Q: What does r2SCAN meta-GGA give for Zr6Ti4Al3Sb3 in P-62m?
A: The log moment slope with log volume is 3.76 and the hydrostatic bulk modulus is 116 GPa.

Q: What does r2SCAN meta-GGA give for Nb2RhAu2 in Immm?
A: The shear modulus is 52.2 GPa, the Young's modulus is 144 GPa, the Poisson ratio is 0.38, the density is 13.7 g/cm³, the hydrostatic bulk modulus is 201 GPa and the universal anisotropy index is 8.9.

Q: What does r2SCAN meta-GGA give for La2Ir3PdGa4 in P-4m2?
A: The mean Bader charge (La) is 1.66 e, the mean Bader charge (Ir) is -1.39 e, the mean Bader charge (Pd) is -0.63 e and the mean Bader charge (Ga) is 0.38 e.

Task: estimate the r2SCAN meta-GGA result for AuSn3As2 in Immm.
Answer: mean Bader basin volume (Au) 26.2 Å³, mean Bader basin volume (Sn) 21.4 Å³ and mean Bader basin volume (As) 25.3 Å³

Task: estimate the r2SCAN meta-GGA result for LaPt2SbAs in P4/nmm.
Answer: resistivity times mean free path along worst axis 57.7 ×10⁻¹⁶ Ω m²

Task: estimate the r2SCAN+rVV10 result for TiTaBi in P4/nmm.
Answer: absorption of a small sphere in water (400 to 700 nm) 13 μm²/μm³ and absorption of a small sphere in water (700 to 1350 nm) 5.3 μm²/μm³

Q: What does r2SCAN meta-GGA give for SmCoGa2 in Cmmm?
A: The elastic constant (C11) is 177 GPa, the elastic constant (C12) is 56.1 GPa, the elastic constant (C13) is 48.6 GPa, the elastic constant (C22) is 187 GPa, the elastic constant (C23) is 73.8 GPa and the elastic constant (C33) is 137 GPa.

Q: What does r2SCAN meta-GGA give for TiMnRhPt in F-43m?
A: The nearest neighbours (Mn–Rh) is 2.68 Å, the nearest neighbours (Ti–Pt) is 2.68 Å and the nearest neighbours (Ti–Rh) is 2.68 Å.

Task: estimate the r2SCAN meta-GGA result for Ti4RhZn in P4/mmm.
Answer: colour CIELAB (L*) 82, colour CIELAB (a*) -2, colour CIELAB (b*) 7 and colour CIELAB (C*) 8

Q: What does r2SCAN meta-GGA give for VMoZn4 in F-43m?
A: The electrons per atom (filled shells, V 3d) is 4.1, the band centre from the Fermi level (filled shells, V 3d) is -1.22 eV, the electrons per atom (filled shells, Mo 4d) is 5.7, the band centre from the Fermi level (filled shells, Mo 4d) is -1.75 eV, the electrons per atom (filled shells, Zn 3d) is 9.9 and the band centre from the Fermi level (filled shells, Zn 3d) is -7.51 eV.

Task: estimate the r2SCAN+U result for Na2FeGeF6 in P1.
Answer: mean Bader charge (Na) 0.90 e, mean Bader charge (Fe) 1.59 e, mean Bader charge (Ge) 1.55 e and mean Bader charge (F) -0.82 e

Q: What does r2SCAN meta-GGA give for AgZn4Al5 in C2/m?
A: The colour CIELAB (L*) is 90, the colour CIELAB (a*) is 3, the colour CIELAB (b*) is -4 and the colour CIELAB (C*) is 5.